First-principles data

HSE06 ΔSCF on r²SCAN+rVV10 geometries run on α-cristobalite SiO2(101) with 4.9 single silanols per nm², O atom (in C3H8O3V; bonded to H and V; donating an H bond to O) of the adsorbed product of the step O-VO(OiPr)2* + H2O → O-VO(OH)(OiPr)* + iPrOH (earlier: VO(OiPr)3 binds at O-H and loses OiPr as iPrOH), coverage 0.61 per nm² (remark: its lab check passed, but had no case like this; the product may have lower forms) finished: binding energy E_b of the oxygen 1s level with respect to the vacuum level of the surface without adsorbates (calibrated to one measured line) = 537.55 eV, O 1s chemical shift referenced to the substrate's own O 1s line = -0.40 eV
r²SCAN ΔSCF on r²SCAN+rVV10 geometries run on bare monoclinic HfO2(001), O atom (bonded to C, and to 2 Hf of the surface) of intact adsorbed CoCp(CO)2, coverage 0.95 per nm² (remark: its lab check passed, but had no case like this; the surface is metastable, as it has a lower form; a bond of the surface opens; less sure, as electrons probably drifted into a level that the hole pulls down) finished: binding energy E_b of the oxygen 1s level with respect to the vacuum level of the surface without adsorbates (calibrated to one measured line) = 537.62 eV, O 1s chemical shift referenced to the substrate's own O 1s line = 1.57 eV, final-state relaxation term in BE(O 1s) − BE(substrate O 1s) = 0.43 eV
HSE06 ΔSCF on r²SCAN+rVV10 geometries run on hydroxylated monoclinic ZrO₂ (001) facet with 7.5 μ-OH groups per nm², surface O atom (bonded to H and 2 Zr, and to Hf of the adsorbate; 0.2 Å above the adsorbate-free surface's top heavy atom) beside the adsorbed product of the step O-HfCl3* + H2O → O-HfCl2(OH)* + HCl (earlier: HfCl4 binds at O-H and loses Cl as HCl), coverage 0.93 per nm² (remark: its lab check passed, but had no case like this; the product may have lower forms) finished: binding energy E_b of the oxygen 1s level with respect to the vacuum level of the surface without adsorbates (calibrated to one measured line) = 537.13 eV, O 1s chemical shift referenced to the substrate's own O 1s line = 2.09 eV
r²SCAN ΔSCF on r²SCAN+rVV10 geometries run on hydroxylated α-Al2O3(0001), with 15.3 bridging OH per nm², surface O atom (bonded to H and 2 Al, and to Al of the adsorbate; donating 2 H bonds to O; level with the adsorbate-free surface's top heavy atom; one of 2 alike) beside the adsorbed product of the step O-AlMeCl* + O3 → O-AlCl(OOOMe)* (earlier: AlMe2Cl monomer binds at O-H and loses Me as CH4), coverage 0.73 per nm² (remark: its lab check passed, but had no case like this; the product may have lower forms) finished: binding energy E_b of the oxygen 1s level with respect to the vacuum level of the surface without adsorbates (calibrated to one measured line) = 536.49 eV, O 1s chemical shift referenced to the substrate's own O 1s line = 2.25 eV, initial-state O 1s chemical shift referenced to the substrate signal = 1.62 eV, final-state relaxation term in BE(O 1s) − BE(substrate O 1s) = 0.63 eV
HSE06 ΔSCF on r²SCAN+rVV10 geometries run on fluorinated wurtzite ZnO(10-10) (F coverage 11.9 nm⁻²), surface O atom (bonded to H and 3 Zn; 1.7 Å below the adsorbate-free surface's top heavy atom) beside reacted HF (split into F (on Zn) and H (on O)), coverage 0.75 per nm² (remark: its lab check passed, but had no case like this; the surface is metastable, as it has a lower form; other products may be lower) finished: binding energy E_b of the oxygen 1s level with respect to the vacuum level of the surface without adsorbates (calibrated to one measured line) = 539.75 eV, O 1s chemical shift referenced to the substrate's own O 1s line = 2.50 eV
r²SCAN ΔSCF on r²SCAN+rVV10 geometries run on fluorine-passivated anatase TiO₂(101), 5.2 terminal + 5.2 bridging F per nm², O atom (bonded to H and C, and to Ti of the surface; donating an H bond to F) of intact adsorbed MeOH, coverage 0.86 per nm² (remark: its lab check passed, but had no case like this) finished: binding energy E_b of the oxygen 1s level with respect to the vacuum level of the surface without adsorbates (calibrated to one measured line) = 539.89 eV, O 1s chemical shift referenced to the substrate's own O 1s line = 2.55 eV, initial-state O 1s chemical shift referenced to the substrate signal = 0.56 eV, final-state relaxation term in BE(O 1s) − BE(substrate O 1s) = 1.99 eV
PBEsol ΔSCF on r²SCAN+rVV10 geometries run on amorphous InGaZnO₄ with 6.9 OH groups/nm², surface O atom (bonded to Ga and In, and to Zn of the adsorbate; 0.4 Å below the adsorbate-free surface's top heavy atom; one of 2 alike) beside the adsorbed product of the step O-H* + O-ZnEt* → (O)2Zn* + C2H6 (earlier: ZnEt2 binds at O-H and loses Et as C2H6), coverage 0.86 per nm² (remark: its lab check passed, but had no case like this; one small patch, and a learned potential made the glass; the surface is metastable, as it has a lower form; the product may have lower forms) finished: binding energy E_b of the oxygen 1s level with respect to the vacuum level of the surface without adsorbates (calibrated to one measured line) = 535.10 eV, O 1s chemical shift referenced to the substrate's own O 1s line = 0.46 eV
r²SCAN ΔSCF run on monoclinic HfO₂(001) sandwiched between Ti₃AlC(001) electrodes, O atom (bonded to 1 Si at 1.63 Å, 1 Hf at 2.04 Å and 1 Ti at 2.07 Å; bonded to the added Si; 2.0 Å into the monoclinic HfO2(001) from the electrode's outer plane) at Si on Hf's site (2.9 Å into the monoclinic HfO2(001) from the electrode's outer plane) in a stack (remark: atoms' shifts narrowly missed their lab check; one small model of the interface; the stack's own moments are left out; the oxide's binding energies are probably too high) finished: O 1s XPS peak position in binding energy (E_F = 0, calibrated to one measured peak) = 532.02 eV
r²SCAN ΔSCF on r²SCAN+rVV10 geometries run on bixbyite (Ia-3) In₂O₃ with a hydroxylated (111) face carrying bridging OH at an areal density of 3.4 nm⁻², surface O atom (bonded to H and In, and to Al of the adsorbate; 0.8 Å above the adsorbate-free surface's top heavy atom) beside the adsorbed product of the step O-H* + AlCl3 → O-AlCl2* + HCl, coverage 0.56 per nm² (remark: its lab check passed, but had no case like this; the product may have lower forms) finished: binding energy E_b of the oxygen 1s level with respect to the vacuum level of the surface without adsorbates (calibrated to one measured line) = 536.65 eV, O 1s chemical shift referenced to the substrate's own O 1s line = 2.78 eV, initial-state O 1s chemical shift referenced to the substrate signal = 1.03 eV, final-state relaxation term in BE(O 1s) − BE(substrate O 1s) = 1.75 eV
HSE06 ΔSCF on r²SCAN+rVV10 geometries run on hydroxylated hexagonal La2O3(0001), with 10.0 OH per nm², surface O atom (bonded to 3 La, and to Ta of the adsorbate; 0.2 Å below the adsorbate-free surface's top heavy atom) beside the adsorbed product of the step O-H* + O-Ta(NMe2)4* → (O)2Ta(NMe2)3* + HNMe2 (earlier: Ta(NMe2)5 binds at O-H and loses NMe2 as HNMe2), coverage 0.83 per nm² (remark: its lab check passed, but had no case like this; one of several forms of this termination; the surface is metastable, as it has a lower form; the product may have lower forms; a little less sure, as it converged slowly) finished: binding energy E_b of the oxygen 1s level with respect to the vacuum level of the surface without adsorbates (calibrated to one measured line) = 532.51 eV
r²SCAN ΔSCF on r²SCAN+rVV10 geometries run on bare Si(100), with buckled dimers (p(2×2)), O atom (in O4Ru; bonded to Ru, and to Si of the surface; O-Ru 2.04 Å, O-surface Si 1.60 Å; one of 2 alike) of reacted RuO4 (inserted into a surface Si-Si bond), coverage 0.85 per nm² (remark: its lab check passed, but had no case like this; other products may be lower) finished: binding energy E_b of the oxygen 1s level with respect to the vacuum level of the surface without adsorbates (calibrated to one measured line) = 534.78 eV